Relaxed structures from a DFT study of Pd on In's site in InP (F-43m)

They can include metastable forms and reference structures, such as a clean host or a free molecule. Learned potentials proposed many of the starting structures, and made any amorphous part.

A periodic cell (In127P128Pd, charge -1, net moment 2 μB), relaxed in DD-r2SCAN (10.3% exact exchange):
256
Lattice="-11.784 11.784 11.784 11.784 -11.784 11.784 11.784 11.784 -11.784" pbc="T T T"
P 10.311 10.311 -7.388
In 5.893 5.894 -5.893
In 8.845 8.846 -5.911
P 7.371 4.422 -4.422
P 13.254 4.431 -4.43
P 4.422 7.372 -4.422
P 10.314 7.371 -4.428
P 7.371 10.314 -4.428
P 4.431 13.255 -4.43
In 11.785 2.954 -2.952
In 8.844 5.899 -2.952
In 14.732 5.895 -2.95
In 5.898 8.845 -2.952
In 11.787 8.842 -2.954
In 2.954 11.786 -2.952
In 8.842 11.788 -2.954
In 5.894 14.732 -2.95
In 17.686 2.938 -2.935
In 5.894 2.952 -2.948
In 2.951 5.895 -2.948
In 2.937 17.687 -2.935
P 7.366 1.475 -1.473
P 13.255 1.479 -1.474
P 19.156 1.466 -1.468
P 10.313 4.424 -1.473
P 16.203 4.42 -1.475
P 4.454 4.455 -1.48
P 1.474 7.367 -1.473
P 7.382 7.382 -1.476
P 13.258 7.368 -1.475
P 4.424 10.314 -1.473
P 10.316 10.316 -1.477
P 1.478 13.256 -1.474
P 7.367 13.258 -1.475
P 4.419 16.204 -1.475
P 1.463 1.464 -1.33
In 5.883 0.005 0.002
In 8.837 2.949 -0.001
In 14.731 2.949 0.003
In 2.976 2.977 -0.024
In 0.005 5.884 0.002
In 5.913 5.913 0.002
In 11.785 5.897 0.002
In 2.949 8.838 -0.001
In 8.848 8.849 0.003
In 5.897 11.786 0.002
In 2.949 14.732 0.002
P 1.338 -1.34 1.338
P 13.255 -1.475 1.473
P 4.423 1.487 1.47
P 10.312 1.475 1.473
P 16.203 1.473 1.471
P 1.487 4.423 1.47
P 7.371 4.425 1.476
P 13.258 4.425 1.478
P 4.424 7.371 1.476
P 10.315 7.371 1.48
P 1.474 10.312 1.473
P 7.37 10.316 1.48
P 4.424 13.258 1.478
P 1.473 16.203 1.471
In 11.784 -2.95 2.949
In 5.879 -2.943 2.941
In 17.675 -2.944 2.944
In 2.887 -0.01 2.866
In 8.837 -0.003 2.943
In 14.73 0.003 2.943
In 20.679 0.01 2.866
In -0.01 2.888 2.866
In 5.892 2.944 2.944
In 17.688 2.943 2.941
In 11.783 2.95 2.949
In 2.943 5.893 2.944
In -0.003 8.837 2.943
In -2.951 11.784 2.949
In 2.95 11.784 2.949
In 0.002 14.731 2.943
In -2.945 17.675 2.944
In 2.942 17.689 2.941
In 0.009 20.68 2.866
In 8.841 5.895 2.952
In 14.73 5.898 2.956
In 5.894 8.842 2.952
In 11.785 8.843 2.961
In 8.842 11.785 2.961
In 5.897 14.731 2.956
P 7.358 -4.416 4.416
P 13.253 -4.424 4.427
P 4.389 -1.458 4.381
P 10.31 -1.474 4.42
P 16.2 -1.471 4.418
P 1.472 1.472 4.396
P 7.367 1.471 4.418
P 13.257 1.474 4.42
P 19.178 1.458 4.381
P -1.459 4.389 4.381
P 4.42 4.42 4.417
P 10.314 4.424 4.427
P 16.209 4.416 4.416
P -4.417 7.359 4.416
P 1.471 7.367 4.418
P 7.367 7.367 4.424
P 13.26 7.373 4.435
P -1.475 10.311 4.42
P 4.423 10.315 4.427
P 10.314 10.315 4.436
P -4.424 13.253 4.427
P 1.474 13.257 4.42
P 7.372 13.261 4.435
P -1.472 16.201 4.418
P 4.416 16.209 4.416
P 1.457 19.178 4.381
In 5.894 -5.894 5.894
In 11.786 -5.903 5.908
In 2.941 -2.941 5.867
In 8.834 -2.948 5.892
In 14.73 -2.943 5.892
In -0.001 0 5.865
In 5.871 -0.005 5.868
In 11.783 0 5.892
In 17.696 0.004 5.868
In -2.942 2.941 5.867
In 2.937 2.938 5.873
In 8.837 2.943 5.892
In 14.733 2.948 5.892
In -5.895 5.894 5.894
In -0.005 5.872 5.868
In 5.89 5.89 5.891
In 11.781 5.903 5.908
In -2.949 8.835 5.892
In 2.943 8.838 5.892
In 8.837 8.838 5.908
In -5.903 11.787 5.908
In -0.001 11.784 5.892
In 5.902 11.781 5.909
In -2.944 14.73 5.892
In 2.948 14.733 5.892
In 0.004 17.696 5.868
P 7.365 -7.366 7.371
P 13.255 -7.375 7.385
P 4.412 -4.413 7.354
P 10.307 -4.42 7.369
P 1.471 -1.471 7.352
P 7.352 -1.471 7.354
P 13.256 -1.472 7.367
P -1.472 1.471 7.352
P 4.412 1.47 7.356
P 10.311 1.472 7.367
P -4.414 4.413 7.354
P 1.469 4.413 7.356
P 7.361 4.412 7.362
P 13.26 4.42 7.369
P -7.366 7.366 7.371
P -1.471 7.353 7.354
P 4.412 7.362 7.362
P 10.312 7.375 7.385
P -4.421 10.308 7.369
P 1.471 10.311 7.367
P 7.375 10.313 7.385
P -7.376 13.255 7.385
P -1.472 13.257 7.367
P 4.419 13.26 7.369
In 8.846 -5.903 8.849
In 5.888 -2.948 8.834
In 11.783 -2.947 8.841
In 2.941 -0.004 8.83
In 8.829 -0.002 8.832
In -0.005 2.942 8.83
In 5.884 2.939 8.832
In 11.784 2.947 8.841
In -2.949 5.889 8.834
In 2.939 5.885 8.832
In 8.832 5.889 8.836
In -5.904 8.846 8.849
In -0.003 8.829 8.832
In 5.889 8.832 8.836
In -2.948 11.783 8.841
In 2.947 11.785 8.841
In 11.833 -8.879 8.91
In 11.734 8.88 8.91
In 8.879 11.734 8.91
In -8.88 11.834 8.91
P 10.318 -7.373 10.316
P 7.363 -4.42 10.309
P 4.416 -1.474 10.309
P 10.305 -1.472 10.31
P 1.467 1.467 10.307
P 7.359 1.47 10.311
P -1.475 4.416 10.309
P 4.401 4.402 10.308
P 10.309 4.417 10.311
P 7.328 7.329 10.304
P -4.421 7.364 10.309
P 1.47 7.36 10.311
P 13.249 7.372 10.316
P -7.373 10.318 10.316
P -1.473 10.305 10.31
P 4.417 10.309 10.311
P 10.32 10.32 10.454
In 8.899 -8.9 11.798
In 5.908 -5.909 11.787
In 2.949 -2.95 11.788
In 8.834 -2.948 11.787
In -0.001 0 11.789
In 5.886 -0.002 11.786
In 11.783 0 11.782
In -2.95 2.95 11.788
In 2.935 2.935 11.787
In 8.834 2.946 11.783
In -5.909 5.909 11.787
In -0.002 5.887 11.786
In 5.87 5.871 11.786
In 11.778 5.9 11.786
In -2.948 8.834 11.786
In 2.945 8.835 11.783
In 8.807 8.807 11.76
In -8.9 8.899 11.798
In -0.001 11.784 11.782
In 5.9 11.779 11.786
P 10.444 -10.445 13.122
P 7.393 -7.393 13.244
P -7.394 7.393 13.244
P 4.427 -4.427 13.257
P 10.31 -4.42 13.255
P 1.474 -1.475 13.262
P 7.359 -1.474 13.262
P -1.475 1.475 13.262
P 4.412 1.468 13.263
P 10.309 1.471 13.257
P -4.428 4.427 13.257
P 1.468 4.413 13.263
P 7.359 4.412 13.26
P -1.475 7.359 13.262
P 4.412 7.359 13.26
P 10.296 7.36 13.254
P -4.42 10.31 13.255
P 7.36 10.297 13.254
In 8.841 -5.905 14.725
In 5.885 -2.947 14.74
In 2.941 -0.001 14.745
In -0.002 2.941 14.745
In 5.888 2.942 14.736
In -2.948 5.886 14.74
In 2.942 5.889 14.736
P 4.411 -1.477 16.219
P 1.469 1.469 16.22
P -1.477 4.411 16.219
P 4.416 4.416 16.208
P 7.363 7.364 16.201
In 2.927 -2.928 17.715
In -0.001 0 17.714
In -2.928 2.928 17.715
In 2.946 2.946 17.692
P 1.462 -1.462 19.203
P -1.463 1.462 19.203
Pd 0 0 23.428

A periodic cell (In127P128Pd, charge +1, net moment 2 μB), relaxed in r2SCAN:
256
Lattice="-11.8135 11.8135 11.8135 11.8135 -11.8135 11.8135 11.8135 11.8135 -11.8135" pbc="T T T"
P 10.418 13.125 -10.417
In 11.809 8.93 -8.892
In 8.855 11.802 -8.855
P 7.38 7.388 -7.381
P 13.284 7.426 -7.412
P 10.33 10.344 -7.369
P 7.383 13.29 -7.383
In 5.904 5.904 -5.904
In 11.809 5.932 -5.925
In 8.852 8.858 -5.895
In 5.902 11.808 -5.903
In 8.86 14.761 -5.903
P 7.383 4.429 -4.43
P 13.287 4.447 -4.445
P 4.422 7.371 -4.423
P 10.336 7.387 -4.426
P 7.376 10.335 -4.422
P 4.428 13.294 -4.428
P 10.333 13.29 -4.42
In 11.813 2.962 -2.964
In 8.858 5.904 -2.951
In 14.764 5.91 -2.955
In 2.951 11.813 -2.951
In 5.901 14.773 -2.951
In 2.946 5.889 -2.946
In 5.898 8.852 -2.947
In 11.813 8.862 -2.946
In 8.853 11.814 -2.945
In 2.948 17.742 -2.948
P 4.401 4.388 -1.471
P 10.339 4.431 -1.478
P 16.239 4.427 -1.477
P 1.473 7.371 -1.474
P 7.368 7.367 -1.474
P 13.292 7.383 -1.474
P 4.424 10.334 -1.475
P 10.33 10.334 -1.472
P 1.476 13.294 -1.476
P 7.374 13.295 -1.473
P 4.421 16.258 -1.476
P 1.468 19.233 -1.468
Pd -0.001 0 0
In 5.923 0 0
In 11.813 0 0
In 17.704 0 0
In 2.921 2.884 0.003
In 20.706 2.883 -0.005
In 8.867 2.952 0
In 14.759 2.952 0
In 0 5.889 0
In 5.888 5.882 0.004
In 11.813 5.907 0
In 17.738 5.881 -0.004
In 2.948 8.854 0
In 8.849 8.852 0
In 0 11.814 0
In 5.899 11.814 0
In 2.948 14.774 0
In 8.849 14.776 0
In -0.001 17.739 0.001
P 1.395 -1.312 1.397
P 7.393 -1.476 1.48
P 13.285 -1.479 1.483
P 19.182 -1.47 1.483
P 4.444 1.47 1.482
P 10.341 1.48 1.483
P 16.233 1.476 1.48
P 1.469 4.394 1.469
P 7.387 4.427 1.477
P 13.287 4.431 1.479
P 19.226 4.387 1.471
P -1.474 7.371 1.474
P 4.421 7.37 1.476
P 10.335 7.383 1.474
P 1.475 10.334 1.476
P 7.375 10.333 1.474
P -1.476 13.294 1.476
P 4.424 13.294 1.475
P 10.33 13.293 1.472
P 1.473 16.256 1.474
P -1.47 19.234 1.469
In 0.004 2.883 2.921
In -2.947 5.888 2.946
In 2.948 5.886 2.949
In -0.001 8.854 2.949
In 11.813 8.862 2.946
In 8.853 11.813 2.945
In 0 14.774 2.949
In 5.898 14.775 2.948
In -2.949 17.742 2.949
In 2.946 17.739 2.947
In 11.813 -2.962 2.964
In 17.709 -2.956 2.961
In 5.91 -2.947 2.953
In 2.958 0.011 2.959
In 8.868 0 2.96
In 14.758 0.001 2.96
In 17.716 2.948 2.953
In 5.917 2.956 2.961
In 11.813 2.962 2.965
In 8.862 5.909 2.955
In 14.768 5.904 2.951
In 5.901 8.854 2.951
In -2.952 11.813 2.952
In 2.951 11.815 2.952
P 7.383 -4.429 4.43
P 13.287 -4.447 4.445
P 4.43 -1.476 4.431
P 10.34 -1.481 4.439
P 16.235 -1.479 4.437
P 1.482 1.469 4.445
P 7.391 1.479 4.437
P 13.286 1.481 4.439
P -1.471 4.387 4.401
P 4.432 4.426 4.433
P 10.339 4.447 4.446
P 16.244 4.429 4.43
P -4.423 7.371 4.423
P 1.475 7.37 4.422
P 7.383 7.385 4.431
P 13.29 7.387 4.426
P -1.475 10.334 4.425
P 4.428 10.333 4.428
P 10.333 10.338 4.42
P -4.429 13.294 4.428
P 1.474 13.294 4.425
P 7.376 13.292 4.422
P -1.476 16.258 4.422
P 4.423 16.257 4.423
In 5.904 -5.904 5.904
In 8.862 -2.959 5.912
In 14.761 -2.961 5.915
In 2.952 -2.948 5.911
In -0.001 0 5.923
In 5.91 0.006 5.911
In 11.813 0 5.914
In 2.961 2.956 5.918
In 8.865 2.962 5.915
In 14.764 2.96 5.912
In -5.905 5.904 5.904
In 0.003 5.882 5.888
In 5.909 5.91 5.91
In 11.817 5.932 5.925
In -2.948 8.852 5.898
In 2.95 8.854 5.901
In 8.86 8.866 5.903
In -5.903 11.808 5.903
In 0 11.814 5.9
In 5.902 11.819 5.903
In -2.951 14.773 5.901
In 2.947 14.775 5.898
In 8.852 14.77 5.896
P 4.43 -4.429 7.383
P 10.337 -4.444 7.392
P 1.479 -1.476 7.394
P 7.385 -1.48 7.385
P 13.288 -1.48 7.389
P 4.436 1.479 7.392
P 10.338 1.48 7.389
P -4.43 4.429 7.383
P 1.477 4.427 7.388
P 7.39 4.443 7.391
P 13.289 4.444 7.392
P -7.381 7.388 7.381
P -1.474 7.366 7.368
P 4.43 7.385 7.384
P 10.342 7.427 7.413
P -4.422 10.335 7.377
P 1.473 10.333 7.375
P 7.382 10.337 7.383
P -7.383 13.291 7.383
P -1.474 13.295 7.375
P 4.421 13.292 7.377
P 10.331 13.283 7.37
P 7.38 16.24 7.381
In 0 8.852 8.849
In 8.865 -5.928 8.865
In 5.912 -2.959 8.863
In 11.813 -2.96 8.865
In 2.959 0 8.868
In 8.862 0.001 8.862
In 0 2.952 8.868
In 5.915 2.962 8.866
In 11.813 2.96 8.865
In -2.952 5.904 8.859
In 2.955 5.909 8.863
In 8.866 5.925 8.867
In -5.896 8.858 8.853
In 5.902 8.866 8.861
In 11.817 8.931 8.893
In -8.856 11.804 8.855
In -2.946 11.814 8.854
In 2.945 11.813 8.854
In 8.854 11.824 8.855
In -5.903 14.762 8.861
In 5.895 14.77 8.853
P 10.345 -7.419 10.345
P 7.391 -4.444 10.338
P 4.438 -1.481 10.34
P 10.337 -1.48 10.338
P 1.483 1.48 10.342
P 7.388 1.48 10.339
P -1.479 4.431 10.34
P 4.445 4.447 10.34
P 10.339 4.443 10.34
P -4.426 7.387 10.337
P 1.473 7.383 10.335
P 7.411 7.426 10.343
P -7.37 10.345 10.331
P -1.472 10.334 10.33
P 4.42 10.338 10.334
P -4.421 13.29 10.334
P 1.471 13.293 10.33
P 7.369 13.283 10.331
P 10.416 10.501 10.419
P -10.418 13.127 10.418
In 2.964 -2.962 11.814
In 8.864 -2.96 11.814
In 0 0 11.814
In 5.914 0 11.814
In 2.964 2.962 11.814
In 8.864 2.96 11.814
In -5.926 5.932 11.81
In 0 5.907 11.814
In 5.924 5.932 11.817
In -8.894 8.931 11.809
In -2.946 8.862 11.813
In 2.946 8.862 11.814
In 8.892 8.93 11.817
P 4.445 -4.447 13.287
P 1.483 -1.48 13.286
P 7.388 -1.48 13.288
P 4.438 1.481 13.287
P -4.446 4.448 13.287
P 1.478 4.431 13.288
P 7.391 4.444 13.289
P -7.413 7.427 13.285
P -1.474 7.383 13.292
P 4.425 7.387 13.291
In 5.915 -2.961 14.761
In 2.959 0.001 14.759
In -0.001 2.952 14.76
In 5.912 2.96 14.764
In -2.956 5.909 14.765
In 2.951 5.904 14.769
P 4.436 -1.479 16.236
P 1.479 1.476 16.234
P -1.478 4.427 16.24
P 4.43 4.429 16.244
In 2.96 -2.955 17.71
In -0.001 0 17.704
In 2.952 2.948 17.717
In -0.004 5.882 17.738
P 1.482 -1.469 19.184
P 1.471 4.388 19.226
In -0.003 2.883 20.706

A periodic cell (In127P128Pd, net moment 3 μB), relaxed in r2SCAN:
256
Lattice="-11.8135 11.8135 11.8135 11.8135 -11.8135 11.8135 11.8135 11.8135 -11.8135" pbc="T T T"
In 11.82 8.898 -8.897
In 8.897 11.82 -8.897
P 7.383 7.383 -7.383
P 13.284 7.403 -7.403
P 10.339 10.339 -7.39
P 7.403 13.285 -7.403
In 5.906 5.906 -5.906
In 11.812 5.919 -5.919
In 8.862 8.863 -5.912
In 5.918 11.812 -5.919
P 7.379 4.428 -4.428
P 13.289 4.438 -4.438
P 4.427 7.38 -4.428
P 10.335 7.385 -4.431
P 7.385 10.336 -4.431
P 4.437 13.289 -4.438
In 5.9 2.951 -2.95
In 11.813 2.958 -2.958
In 17.725 2.951 -2.951
In 2.95 5.9 -2.95
In 8.858 5.906 -2.954
In 14.767 5.907 -2.955
In 5.906 8.859 -2.954
In 11.814 8.861 -2.954
In 2.957 11.814 -2.958
In 8.86 11.814 -2.954
In 5.907 14.768 -2.955
In 2.95 17.726 -2.951
P 7.382 1.476 -1.476
P 13.289 1.479 -1.478
P 19.203 1.474 -1.474
P 4.41 4.41 -1.471
P 10.336 4.431 -1.477
P 16.245 4.428 -1.477
P 1.475 7.383 -1.476
P 7.375 7.376 -1.475
P 13.291 7.383 -1.476
P 4.43 10.337 -1.477
P 10.334 10.335 -1.476
P 1.478 13.289 -1.478
P 7.382 13.291 -1.476
P 4.428 16.245 -1.477
P 1.474 19.204 -1.474
P 1.38 1.38 -1.38
Pd -0.001 0 0
In 5.902 0 0
In 11.813 0 0
In 17.724 0 0
In 2.915 2.916 -0.006
In 8.859 2.953 0
In 14.767 2.953 0.001
In -0.001 5.902 0
In 5.894 5.895 0.001
In 11.813 5.907 0
In 2.952 8.86 0
In 8.855 8.856 0
In -0.001 11.814 0
In 5.906 11.814 0
In 2.952 14.767 0.001
In -0.001 17.725 0
P 1.38 -1.38 1.381
P -1.381 1.38 1.38
P 7.382 -1.476 1.476
P 13.289 -1.479 1.479
P 19.203 -1.474 1.475
P 4.423 1.474 1.475
P 10.337 1.479 1.479
P 16.244 1.476 1.476
P 1.474 4.423 1.475
P 7.381 4.428 1.478
P 13.29 4.431 1.478
P -1.477 7.383 1.476
P 4.428 7.382 1.478
P 10.335 7.383 1.477
P 1.478 10.338 1.479
P 7.382 10.336 1.477
P -1.479 13.289 1.479
P 4.43 13.29 1.478
P 1.475 16.244 1.476
P -1.475 19.204 1.475
In 2.915 -0.007 2.916
In -0.007 2.916 2.916
In 5.9 -2.951 2.951
In 11.813 -2.958 2.958
In 17.725 -2.951 2.951
In 8.859 -0.001 2.953
In 14.767 0.001 2.953
In 5.901 2.951 2.951
In 11.813 2.958 2.958
In 17.726 2.951 2.951
In -2.951 5.9 2.951
In 2.95 5.901 2.951
In 8.859 5.907 2.955
In 14.768 5.906 2.955
In -0.001 8.86 2.953
In 5.907 8.859 2.955
In 11.812 8.861 2.954
In -2.958 11.814 2.958
In 2.957 11.813 2.958
In 8.86 11.813 2.954
In 0 14.767 2.953
In 5.906 14.769 2.955
In -2.951 17.726 2.951
In 2.95 17.727 2.951
P 7.379 -4.428 4.428
P 13.289 -4.438 4.438
P 4.41 -1.471 4.411
P 10.336 -1.478 4.431
P 16.245 -1.478 4.429
P 1.474 1.474 4.424
P 7.381 1.478 4.429
P 13.29 1.478 4.431
P -1.472 4.41 4.411
P 4.429 4.43 4.43
P 10.337 4.438 4.438
P 16.247 4.428 4.428
P -4.428 7.38 4.428
P 1.477 7.382 4.429
P 7.385 7.386 4.434
P 13.291 7.385 4.432
P -1.478 10.337 4.431
P 4.437 10.338 4.438
P 10.337 10.337 4.431
P -4.438 13.289 4.438
P 1.477 13.29 4.431
P 7.385 13.291 4.432
P -1.478 16.245 4.429
P 4.427 16.247 4.428
In 5.906 -5.906 5.906
In 11.812 -5.919 5.919
In 2.95 -2.951 5.901
In 8.858 -2.954 5.907
In 14.767 -2.955 5.908
In -0.001 0 5.902
In 5.894 0.001 5.895
In 11.813 0 5.907
In -2.951 2.951 5.901
In 2.95 2.951 5.902
In 8.859 2.955 5.908
In 14.768 2.954 5.907
In -5.907 5.906 5.906
In 0 5.895 5.895
In 5.907 5.907 5.908
In 11.814 5.919 5.919
In -2.955 8.859 5.907
In 2.954 8.859 5.908
In 8.862 8.863 5.913
In -5.919 11.812 5.919
In -0.001 11.814 5.907
In 5.918 11.815 5.919
In -2.956 14.768 5.908
In 2.954 14.769 5.907
P 7.383 -7.383 7.384
P 13.284 -7.403 7.403
P 4.427 -4.428 7.38
P 10.335 -4.432 7.385
P 1.475 -1.476 7.383
P 7.375 -1.476 7.376
P 13.291 -1.477 7.383
P -1.477 1.476 7.383
P 4.428 1.478 7.382
P 10.335 1.477 7.383
P -4.428 4.428 7.38
P 1.477 4.428 7.382
P 7.385 4.434 7.386
P 13.291 4.432 7.385
P -7.384 7.384 7.384
P -1.476 7.376 7.376
P 4.433 7.386 7.386
P 10.341 7.403 7.403
P -4.432 10.336 7.385
P 1.476 10.336 7.383
P 7.402 10.342 7.403
P -7.404 13.285 7.403
P -1.477 13.291 7.383
P 4.431 13.291 7.385
In 11.82 -8.898 8.898
In 8.862 -5.912 8.863
In 5.906 -2.954 8.859
In 11.814 -2.954 8.861
In 2.952 -0.001 8.86
In 8.855 0 8.856
In -0.001 2.953 8.86
In 5.907 2.955 8.859
In 11.812 2.954 8.861
In -2.955 5.906 8.859
In 2.954 5.907 8.859
In 8.862 5.913 8.863
In -5.913 8.863 8.863
In -0.001 8.856 8.856
In 5.913 8.863 8.863
In 11.806 8.898 8.898
In -8.898 11.82 8.898
In -2.954 11.814 8.861
In 2.953 11.813 8.861
In 8.897 11.807 8.898
P 10.339 -7.39 10.339
P 7.385 -4.432 10.336
P 4.43 -1.478 10.337
P 10.334 -1.476 10.335
P 1.478 1.479 10.338
P 7.382 1.477 10.336
P -1.478 4.431 10.337
P 4.437 4.438 10.338
P 10.337 4.431 10.338
P -4.432 7.385 10.336
P 1.476 7.383 10.336
P 7.403 7.403 10.342
P -7.391 10.339 10.339
P -1.476 10.335 10.335
P 4.43 10.337 10.338
P 10.433 10.433 10.433
In 8.897 -8.898 11.82
In 5.918 -5.919 11.813
In 2.957 -2.958 11.814
In 8.86 -2.954 11.814
In -0.001 0 11.814
In 5.906 0 11.814
In -2.958 2.958 11.814
In 2.957 2.958 11.813
In 8.86 2.954 11.813
In -5.919 5.919 11.813
In -0.001 5.907 11.814
In 5.918 5.919 11.815
In -8.898 8.898 11.821
In -2.954 8.861 11.814
In 2.953 8.861 11.813
In 8.897 8.898 11.807
P 7.403 -7.403 13.285
P 4.437 -4.438 13.289
P 1.478 -1.479 13.29
P 7.382 -1.477 13.291
P -1.479 1.479 13.29
P 4.43 1.478 13.291
P -4.438 4.438 13.289
P 1.477 4.431 13.291
P 7.384 4.432 13.291
P -7.404 7.403 13.285
P -1.477 7.383 13.291
P 4.431 7.385 13.291
In 5.907 -2.955 14.768
In 2.952 0.001 14.768
In 0 2.953 14.768
In 5.906 2.954 14.769
In -2.956 5.907 14.768
In 2.954 5.906 14.769
P 4.428 -1.478 16.245
P 1.475 1.476 16.245
P -1.478 4.428 16.245
P 4.427 4.428 16.248
In 2.95 -2.951 17.726
In -0.001 0 17.725
In -2.951 2.951 17.726
In 2.95 2.951 17.727
P 1.474 -1.474 19.204
P -1.475 1.474 19.204
